Calculated properties

formula, system, theory, remark, QCC C_Q for In-115 [MHz]
amorphous In-Zn oxide (In:Zn = 5:1), "In atom (bonded to 5 O; 3.60 Å from the defect) at interstitial H (charge -1; as a hydroxyl; nearest metals Zn at 2.5 Å, In at 2.6 Å, In at 2.9 Å, In at 2.9 Å and In at 3.0 Å)", LAK on r²SCAN geometries, "such values missed their lab check, which had only other elements; a learned potential made the glass; it may ionize in a larger cell; metals trap two of the electrons, and in HSE06 such forms are almost never as stable as charge +1", 70
In-Ga-O in the amorphous phase (In:Ga at. ratio 1:1), "In atom (bonded to 6 O; 3.75 Å from the defect) at interstitial H (charge -1; as H on metal; nearest metals Ga at 1.7 Å, In at 1.8 Å, Ga at 2.7 Å, In at 3.1 Å and Ga at 3.3 Å)", HSE06 on r²SCAN geometries, "such values missed their lab check, which had only other elements; a learned potential made the glass; usually not the lowest form at this charge; includes a lasting rearrangement of the glass", -150
amorphous In-Ga oxide (In:Ga = 3:1), "In atom (bonded to 4 O; to 6 O without the defect; 2.78 Å from the defect) at an O vacancy (charge 0; the missing O was bonded to 4 In; nearest metals In at 1.7 Å, In at 2.2 Å, In at 2.4 Å, In at 2.8 Å and In at 3.3 Å)", LAK on r²SCAN geometries, "such values missed their lab check, which had only other elements; a learned potential made the glass; it may ionize in a larger cell", -364
In-Ga-O in the amorphous phase (In:Ga at. ratio 2:1), "In atom (bonded to 6 O at 2.05 to 2.54 Å), defect-free quenched configuration #3", HSE06 on r²SCAN geometries, "such values missed their lab check, which had only other elements; a learned potential made the glass", -248